Q: What does PBEsol ΔSCF on r2SCAN+rVV10 geometries give for a surface Si atom (bonded to 3 Si, and to N of the adsorbate; 0.4 Å below the adsorbate-free surface's top heavy atom) beside reacted SiH2(NHtBu)2 (split into C8H21N2Si (on Si) and H (on Si)) on p(2×2) asymmetric-dimer reconstruction of clean Si(100) (adsorbate coverage of 0.42 per nm²) (remark: its lab check passed, but had no case like this; other products may be lower)?
A: The Si 2p3/2 core ionization energy (relative to the vacuum level of the surface with no adsorbate, calibrated using one experimental peak) is 105.01 eV and the ΔE$_B$(Si 2p3/2) relative to the substrate line is 0.67 eV.

Task: estimate the ωB97M-V/C-PCM//B3LYP-D4 with no outer waters result for the aqueous equilibrium [Ru(C3H4N2)(H2O)5]²⁺ + C3H4N2 ⇌ [Ru(C3H4N2)2(H2O)4]²⁺ + H2O (ligand, in any protonation state: pyrazole) (remark: the same calculation in ωB97M-V/SMD missed its lab check).
Answer: log₁₀ K$_{bind}$ (25 °C) 9.0

Task: estimate the optB86b-vdW result for a 5-layer stack of InSe in AbbA CaaC AbbA BccB CaaC stacking (sites lettered from the bottom, anions in capitals) (remark: not checked against measurements; sensitive to the choice of valence shells).
Answer: per-interface interlayer cohesive energy 18.83 meV/Å²

Task: estimate the HSE06 on r2SCAN geometries result for a Zn atom (with a share of the trapped electrons; neighbours O at 1.97, 2.05 and 2.22 Å; nearest metal Zn at 2.34 Å; 2.39 Å from the defect) at interstitial H (charge -1; as a hydroxyl; nearest metals Zn at 2.2 Å, Zn at 2.4 Å, Zn at 2.4 Å, Zn at 2.4 Å and Zn at 2.7 Å) in amorphous GaZnO_x (Ga/Zn = 1/2) (remark: such values missed their lab check; a learned potential made the glass; metals trap two of the electrons, and in HSE06 such forms are almost never as stable as charge +1; includes a lasting rearrangement of the glass; the sign means little, as η is near 1).
Answer: ⁶⁷Zn C_Q 26.9 MHz and quadrupolar asymmetry parameter η$_Q$ 0.95

Q: What does DFT-HSE06 give for a Mg-for-Si substitution complexed with a S-for-O substitution in α-quartz SiO$_2$ in P3$_2$21 (charge -1, spin 1/2, about C1 symmetry, nucleus: S with 1 Si at 2.08 Å and 1 Mg at 2.53 Å, part of the defect and with the most spin) (remark: the sign means little, as η is near 1)?
A: The ³³S quadrupolar coupling constant C$_Q$ is -37.9 MHz and the electric field gradient asymmetry parameter is 0.95.

Task: estimate the ωB97M-V/C-PCM//B3LYP-D4 with no outer waters result for [Hf(OH)$_4$(H$_2$O)$_2$](aq) + C$_7$H$_6$O$_2$(aq) = [Hf(C$_7$H$_5$O$_2$)(OH)$_3$(H$_2$O)$_2$](aq) + H$_2$O (ligand, in any protonation state: benzoate) (remark: not checked against measurements, and ωB97M-V/SMD's mean absolute error on binding constants is 9.3 log units).
Answer: log K at 25 °C 4.6

Q: What does r2SCAN ΔSCF on r2SCAN+rVV10 geometries give for an N atom (bonded to 2 C and Si) of intact adsorbed SiH(NMe2)3 on bare monoclinic-phase HfO$_2$ ($\bar{1}$11) substrate (adsorbate coverage of 0.76 per nm²) (remark: its lab check passed, but had no case like this)?
A: The N 1s core ionization energy (relative to the vacuum level of the surface with no adsorbate, calibrated using one experimental peak) is 403.37 eV.

Q: What does HSE06-D3(BJ) on r2SCAN+rVV10 geometries give for a bilayer of ZrSSe (S-Zr-Se from the bottom) on ZrSe2 in AbC BaC stacking (sites lettered from the bottom, anions in capitals, strained to a common lattice) (remark: not checked against measurements; sensitive to the layer spacing, which this method didn't relax)?
A: The total energy minus that of the AbC AcB-stacked structure is 1.53 meV per unit cell.

Q: What does CCSD(T)//ωB97X-D3(BJ) give for the gas-phase dissociative electron attachment e⁻ + SnEtCl3 → SnEtCl2 + Cl⁻ (remark: not checked against measurements)?
A: The thermochemical threshold at 0 K is 0.24 eV.

Q: What does HISS give for a Ti-for-Si substitution complexed with interstitial H in 4H-SiC (Si site with quasi-cubic stacking, spin magnetic moments of 1 μB in the 0 charge state and 0 μB in the -1 charge state, with the 0 state in a metastable atomic configuration) (remark: one charge is never the lowest (negative U); a lower electronic state was found; one vibration describes it poorly; such values missed their lab check)?
A: The S$_{HR}$ in charge state 0, from the geometry of charge state -1 is 28, the effective mode energy in charge state 0, one-dimensional 0/-1 configuration coordinate is 59 meV, the S$_{HR}$ in charge state -1, from the geometry of charge state 0 is 30 and the effective mode energy in charge state -1, one-dimensional 0/-1 configuration coordinate is 68 meV.

Q: What does harmonic transition-state theory on rev-vdW-DF2 give for the reaction CHC* → CH* + C* on Al-terminated D023-ZrAl3(110) (remark: this method missed its lab check on barriers; the saddle has no imaginary mode on a rigid slab)?
A: The log10 of the forward rate constant in s⁻¹ at 200 °C is 0.3, the log10 of the forward rate constant in s⁻¹ at 300 °C is 2.5, the log10 of the forward rate constant in s⁻¹ at 400 °C is 4.1 and the base-10 logarithm of the per-site reverse rate constant in s⁻¹ at 300 °C and unit coverages is 1.6.

Q: What does HSEsol give for a Ga-for-Mg substitution complexed with a vacancy on the Mg sublattice in rocksalt MgO (ground-state configuration in each charge state) (remark: not checked against measurements)?
A: The acceptor level (0/-1) above E$_v$ is 0.68 eV, the pressure dependence of the (0/-1) level above E$_V$, d(E$_T$ − E$_V$)/dP is 5 meV/GPa and the d(E$_C$ − E$_T$)/dp, 0/-1 level is 58 meV/GPa.

Q: What does HSE06 on r2SCAN+rVV10 geometries give for B1-phase ZnO with Na occupying 8.33% and Ga occupying 8.33% of cation sites (stress-free, Zn$_{40}$Na$_4$Ga$_4$O$_{48}$ SQS supercell, one configuration) (remark: not checked against measurements)?
A: The valence band edge relative to the wurtzite VBM, with levels aligned at the anions is -0.16 eV and the conduction band minimum relative to that of the wurtzite phase, anion-aligned is 0.37 eV.

Task: estimate the DFT-PBEsol result for the band of the symmetric Ru-C stretch of CH3 bonded to three Ru (one mode per cell) at the reacting site after the step NMe2* → NMe* + CH3* (earlier: NMe2 is adsorbed alone) on bare Ru(0001) (1.0 nm² cell) (remark: such values missed their lab check in r2SCAN+rVV10; the product may have lower forms).
Answer: harmonic vibrational frequency 415 cm^-1

Q: What does RPBE//rev-vdW-DF2 give for the decomposition of H$_2$O$_2$* into OOH* and H* over Rh(111) with MeCp preadsorbed at 1.9 × 10¹⁴ cm⁻² (A = 1.57 nm²) (remark: an adsorbed state may be short-lived)?
A: The activation energy of the reverse reaction from the separately adsorbed products is 0.69 eV.

Task: estimate the HSE06 on r2SCAN geometries result for an O atom (bonded to 3 In and 1 Ga; 3.82 Å from the defect) at an O vacancy (charge 0; the missing O was bonded to 1 In and 2 Ga; nearest metals Ga at 1.7 Å, Ga at 2.0 Å, In at 2.4 Å, In at 2.9 Å and Ga at 3.7 Å) in amorphous In-Ga oxide (In:Ga = 2:1) (remark: such values missed their lab check; a learned potential made the glass; it may ionize in a larger cell).
Answer: electric quadrupole coupling constant C_Q of the O-17 nucleus 2.62 MHz

Task: estimate the DFT-HSE06 result for interstitial Ru in corundum (Al$_2$O$_3$) (charge -1, spin 1/2, about C1 symmetry, nucleus: O with 3 Al at 1.80 to 1.97 Å, 2.77 Å from the atom with the most spin) (remark: this charge is never the stable one).
Answer: isotropic ¹⁷O hyperfine constant A$_{iso}$ -84.0 MHz, A$_{dip}$(¹⁷O) (A∥ = A$_{iso}$ + 2A_dip) -7.79 MHz, electric quadrupole interaction constant eQV_zz/h of O-17 2.58 MHz, electric field gradient asymmetry parameter 0.40, net spin within the atom's Voronoi cell 0.069 electrons and local s-channel spin population (PAW-sphere projection) 0.009 electrons

Q: What does harmonic transition-state theory on optB88-vdW//rev-vdW-DF2 give for the reaction Ni(CH2CHCH2)(Cp)* → Ni(CH2CHCH)(Cp)* + H* on Al-terminated NiAl(100) (remark: the same calculation in rev-vdW-DF2 missed its lab check on barriers; the barrier may be too low, as DFT didn't follow the whole path)?
A: The log10 of the forward rate constant in s⁻¹ at 200 °C is 5.4, the log10 of the forward rate constant in s⁻¹ at 300 °C is 6.7, the log10 of the forward rate constant in s⁻¹ at 400 °C is 7.5, the base-10 logarithm of the per-site reverse rate constant in s⁻¹ at 300 °C and unit coverages is 2.8 and the log10 of the reactive sticking probability at 300 °C is 0.0.

Task: estimate the DFT (LDA) result for S-substituted anatase TiO$_2$ (1 S on O sites per 16 formula units) (stress-free, space group Pm, the ideal anatase cell's axes a ≤ b, single domain at 0 K and fixed strain) (remark: the same calculation in r2SCAN+rVV10 missed its lab check; functionals give different space groups; the cell is polar, so this may be a frozen ferroelectric's response).
Answer: mean zero-frequency dielectric permittivity ε(0) 52.0, zero-frequency relative permittivity along a 44.9, static relative permittivity along the b axis 83.4 and static dielectric constant along c 27.6

Q: What does ωB97X-D3(BJ) give for the transition state of the gas-phase reaction MoH2Cp2 + Si(NH2)(OSiH3)3 → MoH(NHSi(OSiH3)3)Cp2 + H2 (singlet path; second reactant: a molecular model of an amino group on oxide; surface modeled: silicon oxynitride)?
A: The length of the Mo-H bond being cleaved is 1.85 Å, the Mayer bond order of the breaking Mo–H bond is 0.53, the length of the H-N bond being cleaved is 1.37 Å, the Mayer bond order of the breaking H–N bond is 0.27, the forming Mo–N bond length is 2.20 Å and the Mo–N Mayer bond order (forming bond) is 0.47.

Q: What does ωB97X-D3(BJ) give for the reactant complex of the gas-phase abstraction Ni(dmap)2 + CH3 → Ni(CH3N(CH3)CH2CH(CH2)O)(dmap) + CH4 (doublet; dmap: 1-dimethylamino-2-propoxide)?
A: The entropy change from the isolated reactants at 298 K and 1 bar is -107.4 J/(mol K), the net charge of the first reactant fragment from Hirshfeld population analysis is -0.02 e and the N$_α$ − N$_β$ on the first reactant fragment is 0.05.

Q: What does LAK on r2SCAN geometries give for an In atom (bonded to 6 O; 3.68 Å from the defect) at an O vacancy with one H 2.1 Å away (charge -1; as H on metal; the missing O was bonded to 3 In; the metals nearest to the vacant site are In at 1.6 Å, In at 1.8 Å, In at 2.1 Å, In at 3.6 Å and In at 3.8 Å) in a-In$_2$O$_3$ (remark: such values missed their lab check, which had only other elements; a learned potential made the glass; it may ionize in a larger cell; metals trap two of the electrons, and in HSE06 such forms are almost never as stable as charge +1)?
A: The C_Q (e²qQ/h) of ¹¹⁵In is 158 MHz.

Task: estimate the HSE06+D3(BJ)//r2SCAN+rVV10 result for a single Bi adatom on clean GaAs(110) (unreacted on the surface) (remark: the same calculation in r2SCAN+rVV10 missed its lab check).
Answer: binding energy relative to the free atom (positive = bound) 2.03 eV

Task: estimate the HSE06 on r2SCAN geometries result for a Zn atom (neighbours O at 1.96, 2.07 and 2.23 Å; H at 1.56 Å; nearest metal Zn at 2.79 Å; 1.56 Å from the defect) at interstitial H (charge -1; as H on metal; nearest metals Zn at 1.6 Å, Ga at 1.9 Å, Ga at 2.7 Å, Zn at 2.7 Å and Zn at 3.6 Å) in amorphous In-Ga-Zn oxide (In:Ga:Zn = 1:3:2) (remark: such values missed their lab check; a learned potential made the glass; usually not the lowest form at this charge).
Answer: ⁶⁷Zn C_Q -37.6 MHz and quadrupolar asymmetry parameter η$_Q$ 0.68

Q: What does harmonic transition-state theory on optB88-vdW//rev-vdW-DF2 give for the reaction Si$_3$H$_8$* → SiH$_3$SiHSiH$_3$* + H* on Ni-terminated δ-Ni$_2$Si(100) (axes b < a < c) precovered with 13.4 Si per nm² (A = 1.05 nm²) (remark: the same calculation in rev-vdW-DF2 missed its lab check on clean surfaces' barriers)?
A: The log10 of the forward rate constant in s⁻¹ at 200 °C is 6.9, the log10 of the forward rate constant in s⁻¹ at 300 °C is 7.9, the log10 of the forward rate constant in s⁻¹ at 400 °C is 8.5 and the log10 of the reactive sticking probability at 300 °C is -2.7.

Task: estimate the r2SCAN ΔSCF on r2SCAN+rVV10 geometries result for an O atom (bonded to 2 O) of intact adsorbed O3 on p(2×2) asymmetric-dimer reconstruction of clean Ge(100) (adsorbate coverage of 0.78 per nm²) (remark: not checked against measurements; at best metastable, as a reacted form is lower; less sure, as electrons probably drifted into a level that the hole pulls down).
Answer: ΔE$_B$(O 1s) vs. gaseous O$_3$ (O bonded to 2 O) -9.39 eV and screening (final-state) part of the O 1s binding-energy shift vs. O bonded to 2 O in O$_3$(g) -4.10 eV

Task: estimate the BEEF-vdW on rev-vdW-DF2 geometries result for an ordered monolayer of the amine C4H11N (R-NH2 → RNH2*, R = butyl) on bare Al(111) (4.84 molecules per nm², 1 per cell) (remark: not checked against measurements).
Answer: bare-substrate work function 4.32 eV

Task: estimate the one-shot HSE06 on r2SCAN+rVV10 orbitals and geometries result for a vacuum-separated HfO$_2$ ($\bar{1}$11) slab containing 6 cation layers and constructed from the monoclinic structure (space group P21/c) (2 H$_2$O on each face, 2 Y_Hf + 1 V_O per 44 Å² cell, dopants in the subsurface cation layer) (remark: not checked against measurements; sensitive to the arrangement of H; the k-mesh can miss a band edge).
Answer: ionization potential (IP) at the face nearest the dopants 7.16 eV, VBM depth below the far-side vacuum level 7.24 eV, electron affinity (EA) at the face closest to the dopants 1.37 eV, E$_{vac}$ − E$_{CBM}$ at the far surface 1.46 eV and calculated energy band gap (counting any surface states) 5.78 eV

Q: What does optB88-vdW//rev-vdW-DF2 give for the decomposition of SiH$_2$Cl$_2$* to SiHCl$_2$* + H* over silicon-terminated NbSi$_2$(10$\bar{1}$2) with preadsorbed iodine (5.2 atoms/nm²) (A = 1.53 nm²) (remark: the same calculation in rev-vdW-DF2 missed its lab check on clean surfaces' barriers; the surface itself rearranges; the layer rearranges into a higher form than its reference, and a lower one may exist; the barrier may be far too high, as the top wasn't joined to the reactant; no saddle, as the path falls straight to the products)?
A: The E$_{max}$(proposed path) − E(adsorbed reactant) is 0.51 eV.

Q: What does G0W0@ωB97X-D3(BJ)//ωB97X-D3(BJ) give for gaseous CuCl(NH2) (name: amidochlorocopper) (remark: not checked against measurements)?
A: The electron binding energy of occupied level 1, numbered downward from the highest with degenerate levels taken together is 10.2 eV, the electron binding energy of occupied level 2, numbered downward from the highest with degenerate levels taken together is 10.3 eV, the electron binding energy of occupied level 3, numbered downward from the highest with degenerate levels taken together is 10.3 eV, the electron binding energy of occupied level 4, numbered downward from the highest with degenerate levels taken together is 10.6 eV, the electron binding energy of occupied level 5, numbered downward from the highest with degenerate levels taken together is 10.9 eV and the electron binding energy of occupied level 6, numbered downward from the highest with degenerate levels taken together is 11.3 eV.

Q: What does ωB97M-V/SMD//B3LYP-D4 with no outer waters give for the aqueous conversion of [Ga(C6H12NO4)(H2O)2]²⁺ (octahedral, singlet, ligand bound by 2 alcohol OH, 1 amine N and 1 carboxyl O, protonated at coordinated alcohol O ×2) to [Ga(C6H12NO4)(H2O)3]²⁺ (octahedral, singlet, ligand bound by 1 alcohol OH, 1 amine N and 1 carboxyl O, protonated at alcohol O and coordinated alcohol O) (balanced by liquid water; ligand, in any protonation state: bicinate) (remark: not checked against measurements)?
A: The standard ΔG at 25 °C is 9.8 kJ/mol.

Task: estimate the DFT-r2SCAN result for an O atom (bonded to 2 In, 1 Ga and 1 Zn; 2.96 Å from the defect) at an O vacancy holding one H (charge +1; as H on metal; the missing O was bonded to 2 In and 1 Ga; nearest metals Ga at 2.0 Å, In at 2.3 Å, In at 2.7 Å, Zn at 3.7 Å and Ga at 3.8 Å) in a-In–Ga–Zn–O with cation ratio In:Ga:Zn = 10:1:1 (remark: not checked against measurements; a learned potential made the glass; without the cell's charged background, about 0.2 eV higher per unit of positive charge; with the core hole its sign may differ).
Answer: O 1s BE shift (initial state only) vs. mean O BE of the defect-free film 0.54 eV and defect-induced initial-state shift in the O 1s binding energy of the same atom -0.05 eV